DFT results

Within transition-state theory on rev-vdW-DF2//r²SCAN+rVV10, the reaction HfCp2Cl2 → Hf(C5H5)2Cl* + Cl* (HfCp2Cl2 = dichlorobis(cyclopentadienyl)hafnium) at a full inhibitor layer of bis(dimethylamino)dimethylsilane (bound by SiMe2(NMe2)2 → SiC6H17N2* + ½ H2; 1.9 per nm²) on clean Ru(0001) (10 Pa gas pressure, 1.57 nm² cell) (remark: not checked against measurements; a product has no bond to the surface, and might desorb; an unconfirmed saddle; its electronic state is in doubt; the inhibitors move aside, over an unknown barrier; the product can fall back, so it assumes a further step that takes 1 s; with estimated vibrations) is found to have a log₁₀ of the net reaction rate per surface site (s⁻¹) at 150 °C, side reactions ignored of -19.9, a log₁₀ of the net reaction rate per surface site (s⁻¹) at 250 °C, side reactions ignored of -18.9 and a log₁₀ of the net reaction rate per surface site (s⁻¹) at 350 °C, side reactions ignored of -18.2.
Within transition-state theory on ωB97M-V//r²SCAN+rVV10, the reaction N-H* + HfCl4 → N-HfCl3* + HCl at a full inhibitor layer of 1,2-ethanedithiol (bound by ethanedithiol + NH2* → C2H5S2* + NH3; 3.4 per nm²) on amorphous Si3N4 with 4.3 NH2 and 4.3 NH per nm² (1.16 nm² cell, gas at 10 Pa) (remark: not checked against measurements; from a constrained structure, not a true saddle; its edge-sharing tetrahedra may be unusually reactive; one patch of a glass that a learned potential made; the reference layer relaxed to a lower form; the slab has a lower form; with estimated vibrations) is found to have a log₁₀ of the net reaction rate per surface site (s⁻¹) at 150 °C, side reactions ignored of -12.1, a log₁₀ of the net reaction rate per surface site (s⁻¹) at 250 °C, side reactions ignored of -9.1 and a log₁₀ of the net reaction rate per surface site (s⁻¹) at 350 °C, side reactions ignored of -7.9.
Within transition-state theory on optB88-vdW//r²SCAN+rVV10, the reaction MoOCl4 → MoOCl3* + Cl* at a full inhibitor layer of pyridine (bound by pyridine → C5H4N* + ½ H2; 4.7 per nm²) on bare W(110) (1.48 nm² cell, gas at 10 Pa) (remark: not checked against measurements; each molecule is taken to wait as the bound ion; the adsorbed precursor is ionized, so this holds only at about one per cell; the inhibitors move aside, over an unknown barrier; the product can fall back, so it assumes a further step that takes 1 s; with estimated vibrations) is found to have a log₁₀ of the net reaction rate per surface site (s⁻¹) at 250 °C, side reactions ignored of -13.2, a log₁₀ of the net reaction rate per surface site (s⁻¹) at 400 °C, side reactions ignored of -10.5 and a log₁₀ of the net reaction rate per surface site (s⁻¹) at 550 °C, side reactions ignored of -8.9.
The reaction OH* + Hacac → acac* + H2O (Hacac = acetylacetone (enol)) on a-Al₂O₃ (7.2 OH/nm²) (10 Pa gas pressure, 1.11 nm² cell) was studied in transition-state theory on HSE06-D3(BJ)//r²SCAN+rVV10 (remark: r2SCAN+rVV10 missed its lab check on sticking probabilities; one patch of a glass that a learned potential made; other bonds change too; the slab has a lower form), where its log₁₀ of the net reaction rate per surface site (s⁻¹) at 150 °C, side reactions ignored equals 4.1, its log₁₀ of the net reaction rate per surface site (s⁻¹) at 250 °C, side reactions ignored equals 4.1, its log₁₀ of the net reaction rate per surface site (s⁻¹) at 350 °C, side reactions ignored equals 3.5 and its log₁₀ of the net reaction rate per surface site (s⁻¹) at 450 °C, side reactions ignored equals 2.9.
The reaction O-H* + Ti(NMe2)4 → O-Ti(NMe2)3* + HNMe2 (Ti(NMe2)4 = tetrakis(dimethylamido)titanium) on amorphous TiO2 with 4.1 OH per nm² (1.46 nm² cell, gas at 10 Pa) was studied in transition-state theory on r²SCAN+rVV10 (remark: this method missed its lab check on sticking probabilities; an upper limit; no saddle was found; one patch of a glass that a learned potential made), where its log₁₀ of the net reaction rate per surface site (s⁻¹) at 150 °C, side reactions ignored equals 4.2, its log₁₀ of the net reaction rate per surface site (s⁻¹) at 250 °C, side reactions ignored equals 4.2, its log₁₀ of the net reaction rate per surface site (s⁻¹) at 350 °C, side reactions ignored equals 4.1 and its log₁₀ of the net reaction rate per surface site (s⁻¹) at 450 °C, side reactions ignored equals 4.1.
Within transition-state theory on optB88-vdW//r²SCAN+rVV10, the reaction Hf(NEtMe)4 → Hf(NEtMe)3* + NEtMe* (Hf(NEtMe)4 = tetrakis(ethylmethylamido)hafnium) at a full inhibitor layer of acetylacetone (enol) (bound by Hacac → C5H7O2* + ½ H2; 2.7 per nm²) on clean Cu(111) (10 Pa gas pressure, 1.48 nm² cell) (remark: not checked against measurements; a product has no bond to the surface, and might desorb; from a constrained structure, not a true saddle; includes a rearrangement of the surface; the inhibitors move aside, over an unknown barrier; the top may be a constrained point on the way into the layer; with estimated vibrations) is found to have a log₁₀ of the net reaction rate per surface site (s⁻¹) at 150 °C, side reactions ignored of 1.0, a log₁₀ of the net reaction rate per surface site (s⁻¹) at 250 °C, side reactions ignored of 0.3 and a log₁₀ of the net reaction rate per surface site (s⁻¹) at 350 °C, side reactions ignored of -1.0.
Within transition-state theory on r²SCAN+rVV10, the reaction Ru(EtCp)2 → C14H17Ru* + H* (by C-H scission, on the surface's metal atoms; Ru(EtCp)2 = bis(ethylcyclopentadienyl)ruthenium) at a full inhibitor layer of trimethoxy(propyl)silane (bound by Si(nPr)(OMe)3 → SiC5H13O2* + CH3O*; 1.7 per nm²) on clean TiN(100) (10 Pa gas pressure, 1.78 nm² cell) (remark: not checked against measurements; assumes that the H is carried off; from a constrained structure, not a true saddle; its electronic state is in doubt; other bonds change too; with estimated vibrations) is found to have a log₁₀ of the net reaction rate per surface site (s⁻¹) at 150 °C, side reactions ignored of -17.1, a log₁₀ of the net reaction rate per surface site (s⁻¹) at 250 °C, side reactions ignored of -14.1 and a log₁₀ of the net reaction rate per surface site (s⁻¹) at 350 °C, side reactions ignored of -12.0.
Within transition-state theory on rev-vdW-DF2//r²SCAN+rVV10, the reaction MoCl5 → MoCl4* + Cl* at a full inhibitor layer of butanethiol (bound by BuSH → C4H9S* + H*; 5.1 per nm²), less one molecule per cell, on clean (001) surface of C54-TiSi₂ (10 Pa gas pressure, 1.57 nm² cell) (remark: not checked against measurements; no saddle was found; the product can fall back, so it assumes a further step that takes 1 s; the products lie above the transition state; the slab has a lower form; with estimated vibrations) is found to have a log₁₀ of the net reaction rate per surface site (s⁻¹) at 250 °C, side reactions ignored of -10.4, a log₁₀ of the net reaction rate per surface site (s⁻¹) at 400 °C, side reactions ignored of -9.7 and a log₁₀ of the net reaction rate per surface site (s⁻¹) at 550 °C, side reactions ignored of -10.4.
Within transition-state theory on r²SCAN+rVV10, the reaction Hf(NEtMe)4 → Hf(NEtMe)3* + NEtMe* (with further changes of bonds; Hf(NEtMe)4 = tetrakis(ethylmethylamido)hafnium) on hydroxylated m-ZrO₂(1̄11), bridging OH coverage 4.5 nm⁻² (10 Pa gas pressure, 1.33 nm² cell) (remark: this method missed its lab check on sticking probabilities; a higher saddle may lie on the way; an upper limit; includes a rearrangement of the surface; no saddle was found; other bonds change too) is found to have a log₁₀ of the net reaction rate per surface site (s⁻¹) at 150 °C, side reactions ignored of 4.1, a log₁₀ of the net reaction rate per surface site (s⁻¹) at 250 °C, side reactions ignored of 4.1, a log₁₀ of the net reaction rate per surface site (s⁻¹) at 350 °C, side reactions ignored of 4.0 and a log₁₀ of the net reaction rate per surface site (s⁻¹) at 450 °C, side reactions ignored of 4.0.
The reaction O-H* + HfCp(NMe2)3 → O-Hf(NMe2)3* + CpH (HfCp(NMe2)3 = (cyclopentadienyl)tris(dimethylamido)hafnium) on a-HfO₂ (6.7 OH/nm²) (10 Pa gas pressure, 1.19 nm² cell) was studied in transition-state theory on r²SCAN+rVV10 (remark: this method missed its lab check on sticking probabilities; a higher saddle may lie on the way; crowded by its periodic images; includes a rearrangement of the surface; one patch of a glass that a learned potential made; other bonds change too; with estimated vibrations), where its log₁₀ of the net reaction rate per surface site (s⁻¹) at 150 °C, side reactions ignored equals -0.7, its log₁₀ of the net reaction rate per surface site (s⁻¹) at 250 °C, side reactions ignored equals -1.6, its log₁₀ of the net reaction rate per surface site (s⁻¹) at 350 °C, side reactions ignored equals -2.5 and its log₁₀ of the net reaction rate per surface site (s⁻¹) at 450 °C, side reactions ignored equals -3.1.
Within transition-state theory on optB88-vdW//r²SCAN+rVV10, the reaction Mo(cht)(CO)3 → Mo(cht)(CO)2* + CO* (Mo(cht)(CO)3 = tricarbonyl(cycloheptatriene)molybdenum) on clean Mo(110) (10 Pa gas pressure, 1.12 nm² cell) (remark: r2SCAN+rVV10 missed its lab check on sticking probabilities; a higher saddle may lie on the way; the adsorbed molecule has a nearly broken bond; the product can fall back, so it assumes a further step that takes 1 s) is found to have a log₁₀ of the net reaction rate per surface site (s⁻¹) at 150 °C, side reactions ignored of 2.7, a log₁₀ of the net reaction rate per surface site (s⁻¹) at 250 °C, side reactions ignored of 2.2, a log₁₀ of the net reaction rate per surface site (s⁻¹) at 350 °C, side reactions ignored of 1.8 and a log₁₀ of the net reaction rate per surface site (s⁻¹) at 450 °C, side reactions ignored of 1.5.
Within transition-state theory on rev-vdW-DF2//r²SCAN+rVV10, the reaction [C6H5N]H* + Ru(EtCp)2 → [C6H5N]Ru(EtCp)* + EtCpH (Ru(EtCp)2 = bis(ethylcyclopentadienyl)ruthenium) at a full inhibitor layer of aniline (bound by aniline → C6H6N* + ½ H2; 2.0 per nm²) on clean Co(0001) (10 Pa gas pressure, 1.47 nm² cell) (remark: not checked against measurements; with estimated vibrations) is found to have a log₁₀ of the net reaction rate per surface site (s⁻¹) at 150 °C, side reactions ignored of -18.5, a log₁₀ of the net reaction rate per surface site (s⁻¹) at 250 °C, side reactions ignored of -15.2 and a log₁₀ of the net reaction rate per surface site (s⁻¹) at 350 °C, side reactions ignored of -13.0.
Within transition-state theory on optB88-vdW//r²SCAN+rVV10, the reaction O-H* + MoF6 → O-MoF5* + HF at a full inhibitor layer of trimethoxy(propyl)silane (bound by Si(nPr)(OMe)3 + H* → SiC5H13O2* + CH4O; 2.8 per nm²), less one molecule per cell, on amorphous SiO2 with 4.1 OH per nm² (1.45 nm² cell, gas at 10 Pa) (remark: not checked against measurements; one patch of a glass that a learned potential made; the slab has a lower form; with estimated vibrations) is found to have a log₁₀ of the net reaction rate per surface site (s⁻¹) at 250 °C, side reactions ignored of -4.7, a log₁₀ of the net reaction rate per surface site (s⁻¹) at 400 °C, side reactions ignored of -3.7 and a log₁₀ of the net reaction rate per surface site (s⁻¹) at 550 °C, side reactions ignored of -3.1.
The reaction Si-H* + SiH3(NSi2H6) → Si-NSi2H6* + SiH4 on Si(100) (2×1) reconstructed surface with every dimer atom capped by one H (10 Pa gas pressure, 1.18 nm² cell) was studied in transition-state theory on rev-vdW-DF2//r²SCAN+rVV10 (remark: this method missed its lab check on sticking probabilities; the saddle covers only part of the step; with estimated vibrations), where its log₁₀ of the net reaction rate per surface site (s⁻¹) at 150 °C, side reactions ignored equals -16.4, its log₁₀ of the net reaction rate per surface site (s⁻¹) at 250 °C, side reactions ignored equals -13.7, its log₁₀ of the net reaction rate per surface site (s⁻¹) at 350 °C, side reactions ignored equals -11.8 and its log₁₀ of the net reaction rate per surface site (s⁻¹) at 450 °C, side reactions ignored equals -10.4.
The reaction [C4H9O3P]H* + Ru(EtCp)2 → [C4H9O3P]Ru(EtCp)* + EtCpH (Ru(EtCp)2 = bis(ethylcyclopentadienyl)ruthenium) at a full inhibitor layer of butylphosphonic acid (bound by BuPO3H2 + OH* → PC4H10O3* + H2O; 4.7 per nm²) on a-Ta₂O₅ (4.7 OH/nm²) (10 Pa gas pressure, 1.27 nm² cell) was studied in transition-state theory on rev-vdW-DF2//r²SCAN+rVV10 (remark: not checked against measurements; from a constrained structure, not a true saddle; one patch of a glass that a learned potential made; the final products' energy is unknown; the slab has a lower form; with estimated vibrations), where its log₁₀ of the net reaction rate per surface site (s⁻¹) at 150 °C, side reactions ignored equals -68.3, its log₁₀ of the net reaction rate per surface site (s⁻¹) at 250 °C, side reactions ignored equals -55.7 and its log₁₀ of the net reaction rate per surface site (s⁻¹) at 350 °C, side reactions ignored equals -47.1.
Within transition-state theory on HSE06-D3(BJ)//r²SCAN+rVV10, the reaction AcOH → OAc* + H* (by O-H scission; AcOH = acetic acid) on amorphous MoO₃ slab with a surface OH density of 4.1 per nm², modeling the native oxide on molybdenum (10 Pa gas pressure, 1.46 nm² cell) (remark: r2SCAN+rVV10 missed its lab check on sticking probabilities; a lower path may exist; one patch of a glass that a learned potential made; the product can fall back, so it assumes a further step that takes 1 s; with estimated vibrations) is found to have a log₁₀ of the net reaction rate per surface site (s⁻¹) at 150 °C, side reactions ignored of -9.4, a log₁₀ of the net reaction rate per surface site (s⁻¹) at 250 °C, side reactions ignored of -10.4, a log₁₀ of the net reaction rate per surface site (s⁻¹) at 350 °C, side reactions ignored of -11.0 and a log₁₀ of the net reaction rate per surface site (s⁻¹) at 450 °C, side reactions ignored of -11.4.